Computed values

At the r²SCAN level, the (001) facet of orthorhombic Sc3C2 (Fddd, #70) shows a work function Φ of 2.62 eV.
According to r²SCAN, the (02-21) facet of rhombohedral Mg2Ni3Pt (R-3m, #166) has a γ_surf of 1.71 J/m2.
According to r2SCAN+U, orthorhombic Cu4NiMn7O16 (C2221, #20) (remark: the magnetic order is undecided) has a net magnetic moment μ of 0.75 μB/atom.
At the r²SCAN level, the (120) facet of orthorhombic Pd2AlO6 (Pbcn, #60) shows a work function Φ of 7.15 eV.
According to the study of doping limits (r2SCAN, against HSE06's band edges), monoclinic CdGe3O7 (C2, #5) has an E_CBM − E_pin for n-type doping of -0.43 eV.
According to r²SCAN, tetragonal ThMnAsN (P4/nmm, #129) has a bulk modulus B_0 of 81 GPa.
According to HSE, zircon-type lutetium orthoarsenate has a N_v*K* (electrons, HSE06) of 1, an effective mass m* of electrons along the axis of smallest mass from the HSE06 hybrid functional of 0.39 m_e, a largest principal electron effective mass (HSE06) of 0.46 m_e, a minimum same-k energy spacing from the lowest conduction band to the next near the conduction band minimum in HSE06 of 2.19 eV, an assured HSE06 conduction-band complexity factor of 1 and an assured electron density-of-states effective mass (HSE06) of 0.42 m_e.
At the HSE level, GaAlO3 (R-3) shows a formation energy per atom of -2.54 eV/atom.
According to HSE, cubic strontium metasilicate (Pm-3m, #221) has a calculated direct gap E_g^dir of 5.41 eV.
At the r²SCAN level, La2BN3 (Cmcm) shows a net magnetic moment μ of 0.00 μB/atom.
At the r²SCAN level, the (103) surface of KCu4Se3 (P4/mmm) (remark: perhaps lowered by a distortion) shows a γ_surf of 0.26 J/m2.
According to r2SCAN+rVV10, the (01-12) surface of KSc2O2N (P-3m1) has a valence band maximum below the vacuum level of 3.55 eV.
At the r²SCAN level, Ni26Pt5AuSnGe30B (Pm) (slab: large) (remark: −0.82 eV on another face) shows a r²SCAN adsorption energy of NH3 of -1.31 eV.
At the r²SCAN level, hexagonal Co2Ir3 (P63/mmc, #194) shows a calculated density of 17.62 g/cc, an energy above the lowest-energy combination of other phases of 14 meV/atom, an atomisation energy per atom of 6.15 eV/atom and an electronic density of states at the Fermi level N(E_F) of 0.65 per eV per atom.
According to r²SCAN, hexagonal La2BeSiO2 (P63/mmc, #194) has a volume per atom of 18.3 Å³ per atom.
At the r²SCAN level, AgNiF3 (Pnma) shows a largest local moment of 1.69 Bohr magnetons, a J_s of 0.00 T and an energy of the lowest non-ferromagnetic order relative to the ferromagnetic state of -82 meV per magnetic atom.
According to r²SCAN, rhombohedral Hf3Hg2N2 (R-3m, #166) has a formation energy per atom of -1.09 eV/atom.
At the the RPA on the rivals' mixture (on r2SCAN's orbitals) level, monoclinic Be2GaSi2N5 (Cc, #9) shows a RPA energy with respect to decomposition products of 35 meV/atom.
At the r2SCAN+U level, perovskite SmVO3 shows a shear modulus of elasticity of 89 GPa and a tensile modulus of 232 GPa.
At the r²SCAN level, orthorhombic molybdic anhydride (P21212, #18) shows a shear modulus of elasticity of 35 GPa and a tensile modulus of 83 GPa.
At the HSE level, LiCa2IBr2ClF (P21/m) shows a calculated bandgap of 4.44 eV.
According to the study of doping limits (r2SCAN+rVV10, against HSE06's band edges), monoclinic GeSi3HBr (P21/m, #11) has an E_CBM − E_pin for n-type doping of -0.23 eV.
At the r²SCAN level, O at an interstitial site in orthorhombic TiNiGe (Pnma, #62) shows an O binding energy (one added atom) of 1.62 eV, an excess volume of the cell with one added O atom over the pristine cell of 9.0 Å^3 and a change in total magnetization of the cell upon insertion of one O atom of 0.00 Bohr magnetons.
At the r2SCAN+rVV10 level, Cs3BiSe4 (P212121) shows a volume per atom of 40.4 Å³ per atom.